First-principles data

formula  space group  theory  remark  lowest optical phonon at the zone centre (negative if imaginary) [cm⁻¹]
Fr2WOCl5  No. 107  DFT-PBEsol  -  23.08
LaYSbO2  No. 107  DFT-PBEsol  -  73.28
Sc2HfP2  P4/mbm  DFT-PBEsol  -  107.6
InGaSe2  C2/m  MACE-MPA-0+D3(BJ) (machine-learned potential)  -  18.84
Cu2CdSiSe3Te  Cm  PET-OMat-S (machine-learned potential)  -  40.35
CsVS2  No. 15  PET-OMat-S (machine-learned potential)  -  37.30
Zr4NiGe  I422  PET-OMat-S (machine-learned potential)  -  67.49
Mg2Y2Cu  No. 72  PET-OMat-S (machine-learned potential)  -  61.84
ZrPtZnIn  F-43m  DFT-PBEsol  -  100.3
Li2ZnSi  No. 216  DFT-PBEsol  -  226.9
KFeAs  P4/nmm  MACE-MPA-0 (machine-learned potential)  -  77.39
ordered Mg0.5Zn0.5Hf0.5Zr0.5  No. 99  PET-OMat-S (machine-learned potential)  -  95.59
MnCo4Ni4  I4/mmm  DFT-r2SCAN  -  159.8
SrFe2ZrO6  No. 31  rigid-ion Morse (force field)  not the ground state  86.21
Mg4Pt3  No. 166  DFT-PBEsol  -  65.77
Cd4HgSTe4  R3m  DFT-PBEsol  -  18.57
Tl2Cu2ZrS4  C2/m  PET-MAD-S 1.6 (machine-learned potential)  -  27.23
Ti4MnIr  No. 123  DFT-r2SCAN  doubtful  101.5
Hf2ZrIn3  No. 65  DFT-PBEsol  -  105.3
MnPdNiGa  No. 119  PET-OMat-S (machine-learned potential)  -  115.0
YZrB4  P6/mmm  DFT-PBEsol  -  196.6
MgCu2SnSe4  Pmn21  PET-OMat-S (machine-learned potential)  -  37.67
In2GaPSb2  P3m1  MACE-MPA-0 (machine-learned potential)  -  37.31
Li2PdBr6  No. 162  vdW-DF2  -  46.70